fifth transition state in the aqueous cleavage of the Ge-N bond of GeF3-NH2 (a cluster model of the oxidised surface of a nitride of Ge) by HF2⁻, 3 further explicit waters, etchant at 1 mol/L, associative path; at this point: Ge-N breaks / B3LYP-D4/C-PCM / Ge-N distance (bond to the leaving group): 3.327 Å / magnitude of the imaginary frequency: 87 cm-1
α-CaF₂, v_{F}–Na_{Ca} complex, in its lowest form at each charge / DD-r2SCAN (remark: not checked against measurements) / relaxation volume (charge 0): -0.6 Å³ / slope of the formation energy with tensile biaxial strain in the (001) plane (charge 0): 5 meV/% / slope of the formation energy with tensile strain under uniaxial stress along [110] (charge 0, minimum over orientations): -1 meV/% / slope of the formation energy with tensile strain under uniaxial stress along [110] (charge 0, maximum over orientations): 4 meV/%
O vacancy with added F near the amorphous HfO₂/amorphous SiO₂ interface (model 2), 0.3 Å into the amorphous HfO2 from interface 1 / r2SCAN (remark: one site in one model; a lower structure may be missing; not checked against measurements) / binding energy (positive if bound) relative to a free F atom (Fermi level at the VBM of amorphous HfO2): 3.52 eV / binding energy (positive if bound) relative to a free F atom (Fermi level at mid-gap of amorphous HfO2): 5.74 eV
α-quartz SiO2 (P3221), Mg on Si's site next to a vacancy of O, net spin 0 μB at charge 0 and 1 μB at charge -1, in a metastable form at charge -1 / DD-r2SCAN (remark: such values missed their lab check) / vertical photoionization energy (electron release from charge -1): 6.56 eV / vertical emission energy if radiative (hole capture at charge -1): 4.02 eV
Si₂CN₄ (Aea2, No. 41), point defect Ag_{C} / r2SCAN / distance from the Ag atom to its nearest neighbour, N (charge -3): 2.07 Å / displacement of the Ag atom from the lattice site (charge -3): 0.79 Å
an O vacancy near the interface of nitrided SiO2 on the polar faces of 4H-SiC, 2.3 Å into the amorphous SiO2 from interface 1, the Si face, (0001), of 4H-SiC against nitrided SiO2, total charge 0, reaction: among the atoms of Si-Si + HF, a step that breaks Si-Si and F-H and forms Si-H, Si-H and Si-F / r2SCAN (remark: one path at one site in one model; not checked against measurements) / energy of the initial state relative to the neutral site alone and HF in the gas: 0.03 eV / energy of the final state relative to the neutral site alone and HF in the gas: 0.18 eV
P substituting for Mo at the coincidence interface of tetragonal MoSi₂(110) with TiN(001), one solute atom per 1.06 nm², matched at 6:12 surface cells, rotated by 1.7°, TiN strained by 2.7% and -3.8% / r2SCAN (remark: this method missed its lab check; an idealized interface, with no sites tried inside the TiN) / Rice-Wang change in the work of separation per solute atom (negative if embrittling) (solute on the MoSi2 fracture surface): -1.82 eV / change in the work of separation per area (solute on the MoSi2 fracture surface): -0.27 J/m²
Ru (Fm-3m, No. 225), under a constant hydrostatic tension of 2 GPa, in shear on (111) along [11-2], other stresses relaxed, stress and strain counted from the hydrostatic state / RPBE (remark: past the first instability in r2SCAN) / true shear stress (at 10.5% shear strain): 13.8 GPa / true shear stress (at 14% shear strain): 17.4 GPa / true shear stress (at 17.5% shear strain): 19.9 GPa / true shear stress (at 21% shear strain): 20.9 GPa / true shear stress (at 24.5% shear strain): 20.2 GPa
cubic In₂O₃, point defect Mo_{In}, charge +1, spin 1, on the In site with 6 O at a mean 2.19 Å, about C2 symmetry, nucleus: Mo with 6 O at 2.01 to 2.16 Å, part of the defect and with the most spin / PBEsol on HSE06 geometries (remark: transition-metal guests' couplings missed their lab check; the orbital term is left out, and may be large) / isotropic ⁹⁵Mo hyperfine coupling a: 44.2 MHz / axial ⁹⁵Mo hyperfine coupling b (A∥ = a + 2b): -7.64 MHz
the reaction MoH2(NH3)Cp2* → MoH(NH3)Cp2* + H* on Mo/N-terminated β-Mo2N(001) / rev-vdW-DF2 (remark: this method puts whole depositions too far uphill; an adsorbate's ring lies on the surface, and has nearly left its metal) / reaction energy (each species adsorbed separately): 0.10 eV
gaseous Pt(CH3CH2O)(CH3)3 / ωB97X-D3(BJ) / dipole moment: 1.89 D
protolysis reaction YCl₃(g) + CH₃CH(CH₃)OH(g) → Y(CH₃CH(CH₃)O)Cl₂(g) + HCl(g) / collision-limit rate theory on ωB97M-V//ωB97X-D3(BJ) (remark: this method missed its lab check on rates; no saddle was found, and the real rate may be far lower; the pair may be trapped as a complex) / log10 of an upper bound on the rate constant in cm³ molecule⁻¹ s⁻¹ (100 °C, high-pressure limit): -13.8 / log10 of an upper bound on the rate constant in cm³ molecule⁻¹ s⁻¹ (200 °C, high-pressure limit): -13.0 / log10 of an upper bound on the rate constant in cm³ molecule⁻¹ s⁻¹ (300 °C, high-pressure limit): -12.5 / log10 of an upper bound on the rate constant in cm³ molecule⁻¹ s⁻¹ (400 °C, high-pressure limit): -12.1
gaseous ScCl2(OEt), name: dichloro(ethoxo)scandium / binary-encounter-Bethe (BEB) theory on G0W0 levels//ωB97X-D3(BJ) (remark: not checked against measurements) / electron-impact ionization rate coefficient (Maxwellian electrons, kT = 2 eV): 3.3e-16 m³/s / electron-impact ionization rate coefficient (Maxwellian electrons, kT = 3 eV): 3.2e-15 m³/s / electron-impact ionization rate coefficient (Maxwellian electrons, kT = 5 eV): 2.3e-14 m³/s / electron-impact ionization rate coefficient (Maxwellian electrons, kT = 10 eV): 1.2e-13 m³/s
reaction Hf(CH3)2Cp2* → Hf(CH2)(CH3)Cp2* + H* on Hf/N-terminated HfN(100) / harmonic transition-state theory on RPBE//rev-vdW-DF2 (remark: an adsorbed state has a lower form, perhaps behind a barrier; the barrier may be too low, as DFT didn't follow the whole path; the reactant is unbound in this method, so this means little) / log10 of the forward rate constant in s⁻¹ (200 °C): -1.4 / log10 of the forward rate constant in s⁻¹ (300 °C): 0.9 / log10 of the forward rate constant in s⁻¹ (400 °C): 2.5
gaseous FeH2(CO)4, name: tetracarbonyldihydridoiron / binary-encounter-Bethe (BEB) theory on G0W0 levels//ωB97X-D3(BJ) (remark: not checked against measurements) / total electron-impact ionization cross section at 70 eV: 15.7 Å² / total electron-impact ionization cross section at 100 eV: 16.2 Å² / total electron-impact ionization cross section at 200 eV: 14.2 Å² / total electron-impact ionization cross section at 500 eV: 9.14 Å² / total electron-impact ionization cross section at 1000 eV: 5.75 Å²
Ba,Nb-codoped polar orthorhombic ZrO₂ (Pca2₁) with 6.25% Ba and 12.5% Nb on the cation sites, stress-free, one quasi-random Zr26Nb4Ba2O64 cell, single domain, axis 1 the long one and 3 along the polarization as counted from fluorite / LDA (remark: not checked against measurements) / piezoelectric constant d33: -2.6 pm/V / piezoelectric constant d31: -2.1 pm/V / piezoelectric constant d32: -4.8 pm/V / piezoelectric constant d15: -2.8 pm/V / piezoelectric constant d24: 8.6 pm/V / piezoelectric constant d33,f of a clamped film (along c): -5.05 pm/V
elementary step PFO* + * → PO* + F* on Pt(111) / harmonic transition-state theory on RPBE//rev-vdW-DF2 / log10 of the forward rate constant in s⁻¹ (200 °C): 2.6 / log10 of the forward rate constant in s⁻¹ (300 °C): 4.5 / log10 of the forward rate constant in s⁻¹ (400 °C): 5.8 / log10 of the backward rate constant in s⁻¹ (300 °C, per site at unit coverages): 9.5
Ge-Ge bond cleavage by HF in the germanium cluster model Ge(GeH₃)(OH)₂-GeH₃ in water, 4 further explicit waters, etchant at 1 mol/L, associative path / ωB97M-V/SMD//B3LYP-D4 (remark: this method missed its lab check; the change with temperature is unreliable; ωB97M-V's barriers for Ge and SiGe are far above those from measured etch rates) / Gibbs energy barrier at 80 °C (largest rise from the reactants or any minimum reached first): 141.6 kJ/mol / log10 of the Eyring rate per bond in s⁻¹ (80 °C, 1 mol/L of etchant): -8.1
hydroxylated α-Al2O3(0001), with 15.3 bridging OH per nm², then modified (OH replaced by Cl: 15.3 per nm²), recoil ejection of Al2Cl5 from the surface, kick along the outward normal to the group Al2Cl5 as a whole, which has 2 Al-Cl bonds to the surface and whose Al lies 1.71 Å below the highest atom, 1.37 nm² cell at 0 K, one trajectory after a recoil of 3.395 eV, the departing fragment being the kicked atoms with any ligands that hung on them, less any that have broken away / r2SCAN molecular dynamics / kinetic energy of the departing fragment along the normal (at 266.04 fs): 1.24 eV / kinetic energy of the departing fragment along the normal (at 317.03 fs): 1.13 eV / kinetic energy of the departing fragment along the normal (at 368.03 fs): 1.07 eV / kinetic energy of the departing fragment along the normal (at 425.03 fs): 0.75 eV / kinetic energy of the departing fragment along the normal (at 497.03 fs): 0.47 eV / kinetic energy of the departing fragment along the normal (at 617.02 fs): 0.06 eV
CH₃O on Ir(111) precovered with C5HF6O2 (hfac) at 1.9 per nm², 1.61 nm² cell, hfac: hexafluoroacetylacetonate / RPBE//rev-vdW-DF2 (remark: the same calculation in rev-vdW-DF2 missed its lab check on clean surfaces) / formation energy (against CH4(g), H2O(g) and H2(g)): 2.10 eV
amorphous In-Ga-Zn-O (In:Ga:Zn = 1:1:2), In atom (bonded to 6 O at 2.10 to 2.29 Å), defect-free, quenched sample 8 / r2SCAN with semicore states (remark: such values missed their lab check, which had only other elements; a learned potential made the glass) / quadrupole coupling C_Q of ¹¹⁵In: -156 MHz
TiSi₂ (Fddd, No. 70), self-supporting film (orientation (111), thickness 1.24 nm), with a the shortest axis and c the longest, 20 atomic layers, both faces Si-terminated and cut 0.28 Å above the next Si layer, with 4.4 Cl atoms/nm² adsorbed in an ordered layer on the top face / PBEsol on rescaled r2SCAN geometries (remark: this method missed its lab check on elements' work functions) / work function (mean of the top and bottom faces): 4.88 eV
rutile SnO₂, clean (110) surface, ordered monolayer of the amine C12H27N (R-NH2 → RNH2*, R = dodecyl), 2.33 molecules per nm², 1 per cell / optB88-vdW on rev-vdW-DF2 geometries (remark: this kind of calculation missed its lab check; sensitive to the slab's thickness; such changes were mostly too negative) / change in work function on coating (the step in the vacuum level, with no band bending): -2.22 eV
non-crystalline InGaZnO₄, Ga atom (bonded to 4 O; to 5 O without the defect; 3.47 Å from the defect) at an O vacancy holding one H (charge -1; as H on metal; the missing O was bonded to 3 In and 1 Zn; nearest metals In at 2.1 Å, In at 2.1 Å, In at 2.4 Å, Zn at 2.4 Å and Zn at 3.0 Å) / r2SCAN (remark: such values missed their lab check; a learned potential made the glass; it may ionize in a larger cell; metals trap two of the electrons, and in HSE06 such forms are almost never as stable as charge +1) / quadrupole coupling C_Q of ⁷¹Ga: -24.4 MHz / field-gradient asymmetry η: 0.75
monoclinic (P21/c) HfO2 with Se on 1.56% of the anion sites, stress-free, Hf32O63Se cell / HSE06 / mean static permittivity (at fixed strain): 17.8 / lowest principal static permittivity (at fixed strain): 14.9 / middle principal static permittivity (at fixed strain): 18.3 / highest principal static permittivity (at fixed strain): 20.2
diamond cubic Si, point defect Caᵢ, charge 0, spin 1, about C3v symmetry, nucleus: Si with 4 Si at 2.33 to 2.49 Å and 1 Ca at 2.82 Å, 2.82 Å from the atom with the most spin, mean of 3 alike / PBEsol on HSE06 geometries (remark: probably depends on the cell's size; rough, as it's sensitive to the k-mesh; the isotropic part lacks core polarization) / isotropic ²⁹Si hyperfine coupling a: 0.18 MHz / axial ²⁹Si hyperfine coupling b (A∥ = a + 2b): -1.81 MHz
the reaction AlH(CH3)2* → AlH(CH3)* + CH3* on Al-terminated RuAl(100) precovered with 11.2 CO per nm², 1.07 nm² cell / r2SCAN+rVV10//rev-vdW-DF2 (remark: this method puts whole depositions too far uphill; an adsorbed state may be short-lived; the layer rearranges into a higher form than its reference, and a lower one may exist) / reaction energy (each species adsorbed separately): 0.49 eV
CH₃OH(ad) → CH₃O(ad) + H(ad) on Cp/Rh(211) (Cp precoverage 1.7 × 10¹⁴ cm⁻²), 1.78 nm² cell / optB88-vdW//rev-vdW-DF2 (remark: the same calculation in rev-vdW-DF2 missed its lab check on clean surfaces' barriers; the search may have missed a lower arrangement of the layer; the clean surface's cell may differ in width) / energy of the transition state less that on the clean surface, both relative to the gas: 0.14 eV
amorphous HfO2 with 6.7 F per nm², ligand transfer F* + GeCl4 → Cl* + GeFCl3, which hands Cl to a top Hf atom (originally bonded to 5 F and 1 O), 1.19 nm² cell / transition-state theory on ωB97M-V//r2SCAN+rVV10 (remark: r2SCAN+rVV10 missed its lab check on barriers; one patch of a glass that a learned potential made; the barrier may be largely the molecule's release from another site; the products lie above the transition state; the surface is metastable, as it has a lower form) / log10 of the rate of crossing the barrier in s⁻¹ (from the gas at 1 Torr, per free site, 150 °C): -2.5 / log10 of the rate of crossing the barrier in s⁻¹ (from the gas at 1 Torr, per free site, 250 °C): -2.0 / log10 of the rate of crossing the barrier in s⁻¹ (from the gas at 1 Torr, per free site, 350 °C): -1.6 / log10 of the rate constant of crossing the barrier in s⁻¹ (from the adsorbed state, 150 °C): 0.5 / log10 of the rate constant of crossing the barrier in s⁻¹ (from the adsorbed state, 250 °C): 2.6 / log10 of the rate constant of crossing the barrier in s⁻¹ (from the adsorbed state, 350 °C): 4.1
Si₂₈B₆P₄O₇₅ model of BPSG with three B and two P for every 14 Si, reaction Si-O + HBr → Si-Br + H-O of one molecule with one Si-O bond, at one 1.62 Å bond picked for a low transition state, with the attacked Si bonded to 4 O, and the leaving O to 1 B and 1 Si at an angle of 123° to the bond, at the transition state / r2SCAN+rVV10 (remark: the glass is a bond-switching model; a higher saddle may lie on the way) / Bader charge of the attacked Si: 3.12 e / Bader charge of the leaving O: -1.47 e / Bader charge of the molecule's Br: -0.66 e / Bader charge of the transferred H: 0.66 e
cubic GaAs, v_{As}–B_{Ga} complex, charge 0, spin 1/2, about Cs symmetry, nucleus: Ga with 4 As at 2.45 to 2.47 Å, 3.63 Å from the atom with the most spin, mean of 3 alike / r2SCAN on HSE06 geometries (remark: this charge is never the stable one) / net spin on the atom (in its Voronoi cell): 0.040 electrons
interstitial hydrogen near the interface between amorphous SiO₂ and monolayer MoS₂, 5.1 Å into the amorphous SiO2 from interface 2, bonded to 1 O at charge +1, bonded to 1 Si at charge -1, Fermi level at the VBM of monolayer MoS2, against H2 molecules / HSE06+D3(BJ) (remark: one site in one model; not checked against measurements) / formation energy (charge 0): 2.23 eV